{"compound": "Na₄SnO₄", "space_group": "P1̄", "method": "DFT (r2SCAN)", "net magnetic moment μ [μ_B/atom]": 0.00}
{"compound": "Li₂BiSbO₆", "space_group": "R3", "method": "DFT (r2SCAN)", "net magnetic moment μ [μ_B/atom]": 0.00}
{"compound": "Cs₄Zn₇Sn₆Sb₁₀", "space_group": "R3c", "method": "hybrid DFT (HSE06)", "net magnetic moment μ [μ_B/atom]": 0.00}
{"compound": "ZnP₂", "space_group": "Pna2₁", "method": "r2SCANh", "net magnetic moment μ [μ_B/atom]": 0.00}
{"compound": "MnCoSi₄", "space_group": "I4₁/acd", "method": "DFT (r2SCAN)", "net magnetic moment μ [μ_B/atom]": 0.00}
{"compound": "CaBe₂Ge₂", "space_group": "P4/nmm", "method": "DFT (r2SCAN)", "net magnetic moment μ [μ_B/atom]": 0.00}
{"compound": "CsHgSbTe3", "space_group": "Pmn21", "method": "DFT (r2SCAN)", "net magnetic moment μ [μ_B/atom]": 0.00}
{"compound": "LaSmO₂Te", "space_group": "P3m1", "method": "hybrid DFT (HSE06)", "remark": "4f moments left out", "net magnetic moment μ [μ_B/atom]": 0.00}
{"compound": "Si₃P₂", "space_group": "C2/m", "method": "hybrid DFT (HSE06)", "net magnetic moment μ [μ_B/atom]": 0.00}
{"compound": "BiHfTi₂O₈", "space_group": "P4̄2m", "method": "DFT (r2SCAN)", "net magnetic moment μ [μ_B/atom]": 0.00}
{"compound": "MgNb₅Sb₂", "space_group": "P4̄m2", "method": "r2SCAN+rVV10", "net magnetic moment μ [μ_B/atom]": 0.00}
{"compound": "Na₆Li₁₆CaP₈", "space_group": "Fm3̄m", "method": "r2SCAN+rVV10", "net magnetic moment μ [μ_B/atom]": 0.00}
{"compound": "Ca₂Al₃C₄", "space_group": "R3̄m", "method": "DFT (r2SCAN)", "net magnetic moment μ [μ_B/atom]": 0.00}
{"compound": "ZrRuOsSn", "space_group": "F-43m", "method": "r2SCAN+rVV10", "net magnetic moment μ [μ_B/atom]": 0.00}
{"compound": "ZnS2", "space_group": "Pa-3", "method": "hybrid DFT (HSE06)", "net magnetic moment μ [μ_B/atom]": 0.00}
{"compound": "Li₆PdSc₂O₇", "space_group": "P1̄", "method": "r2SCAN+rVV10", "net magnetic moment μ [μ_B/atom]": 0.00}
{"compound": "CdMnIn₄O₈", "space_group": "F4̄3m", "method": "r2SCANh", "net magnetic moment μ [μ_B/atom]": 0.00}
{"compound": "Cr₃TiN₄", "space_group": "P6̄m2", "method": "DFT (r2SCAN)", "net magnetic moment μ [μ_B/atom]": 0.00}
{"compound": "CdIn2PbP4", "space_group": "I-4", "method": "r2SCAN+rVV10", "net magnetic moment μ [μ_B/atom]": 0.00}
{"compound": "Sm₃Pd₄As₄", "space_group": "Immm", "method": "DFT (r2SCAN)", "remark": "4f moments left out", "net magnetic moment μ [μ_B/atom]": 0.00}
{"compound": "BeP₂", "space_group": "I4̄2d", "method": "hybrid DFT (HSE06)", "net magnetic moment μ [μ_B/atom]": 0.00}
{"compound": "chalcopyrite In₀.₅Ga₀.₅P", "space_group": "I4̄2d", "method": "DFT (r2SCAN)", "net magnetic moment μ [μ_B/atom]": 0.00}
{"compound": "Nb₄C₃O₂", "space_group": "P3̄m1", "method": "DFT (r2SCAN)", "net magnetic moment μ [μ_B/atom]": 0.00}
{"compound": "ScHf₃C₄", "space_group": "Pm3̄m", "method": "DFT (PBEsol)", "net magnetic moment μ [μ_B/atom]": 0.00}
{"compound": "RuPtAl₂", "space_group": "P2₁", "method": "DFT (r2SCAN)", "net magnetic moment μ [μ_B/atom]": 0.00}
{"compound": "BaBe₃O₄", "space_group": "P6₃22", "method": "DFT (r2SCAN)", "net magnetic moment μ [μ_B/atom]": 0.00}
{"compound": "ZnSnN₂", "space_group": "Pmc2₁", "method": "r2SCAN+rVV10", "net magnetic moment μ [μ_B/atom]": 0.00}
{"compound": "Ti₂PoO₆", "space_group": "Pnma", "method": "hybrid DFT (HSE06)", "net magnetic moment μ [μ_B/atom]": 0.00}
{"compound": "La₉Bi₇O₁₆Se₈", "space_group": "Amm2", "method": "hybrid DFT (HSE06)", "net magnetic moment μ [μ_B/atom]": 0.00}
{"compound": "Sn5SeS4", "space_group": "Cmc21", "method": "DFT (r2SCAN)", "net magnetic moment μ [μ_B/atom]": 0.00}
{"compound": "ordered Sc₀.₂₅Al₀.₇₅N", "space_group": "P3m1", "method": "DFT (r2SCAN)", "net magnetic moment μ [μ_B/atom]": 0.00}
{"compound": "AuSbTe", "space_group": "C2/c", "method": "r2SCAN+rVV10", "net magnetic moment μ [μ_B/atom]": 0.00}